r2SCAN run on interstitial Sb atom in hydrogenated amorphous silicon containing 10 at.% hydrogen, q = +1, ensemble mean over amorphous models, lowest-energy site in each (remark: this method missed its lab check; a learned potential made the glass) finished: minimum interatomic distance to Sb = 2.54 Å